DFT results

formula & case & theory & remark & proportion of sites with a stable charge of +1 [%] \\
\hline
single hydrogen atom at an oxygen vacancy site in amorphous In-Sn-Zn oxide, cation ratio In:Sn:Zn = 1:1:1 & electron chemical potential at the CBM, 9 sampled sites that can bind excess electrons & HSE06 (relaxed in HSE06) & a learned potential made the glass; not checked against measurements & 100 \\